Simulation summary

glassy InGaZnO4, O atom (bonded to 2 In, 1 Ga and 1 Zn; 2.53 Å from the defect) at interstitial H (charge -1; as H on metal; nearest metals Ga at 1.6 Å, Zn at 2.0 Å, Ga at 2.8 Å, In at 3.0 Å and Ga at 3.3 Å) | DFT (r2SCAN) (remark: such values missed their lab check; a learned potential made the glass; usually not the lowest form at this charge; includes a lasting rearrangement of the glass; the sign means little, as η is near 1) | C_Q(¹⁷O): 2.44 MHz | η_Q: 0.96